Computed values

With r2SCAN+rVV10, we obtain for CsLiTlBr3 (P21/m) a formation energy of -1.53 eV/atom.
With r2SCAN+rVV10, we obtain for NaCs$_2$PCl$_6$ (#225) a formation energy of -1.69 eV/atom.